At the r²SCAN+rVV10 level, AlMe2Cl adsorbed on α-quartz SiO2(0001) with 9.7 F per nm² (molecular adsorption, coverage 0.70 nm⁻²) (remark: at best metastable, as a reacted form is lower in r2SCAN+rVV10) shows a substrate deformation energy E_def,sub of 0.08 eV, an energy cost of distorting the adsorbate from its free geometry to its adsorbed geometry of 0.06 eV, an adsorbate-surface interaction energy relative to the deformed fragments of -0.70 eV and a non-local van der Waals contribution to the adsorption energy of -0.25 eV.